## NaScTe2 in #164
r2SCAN+rVV10 results
tellurium release energy referenced to solid Te: 2.50 eV per Te atom
weight loss as tellurium in the first decomposition step: 19.7 %

## Na2MgSc2Te5 in P3m1
r2SCAN+rVV10 results
remark: the crystal is unstable
tellurium release energy referenced to solid Te: 1.90 eV per Te atom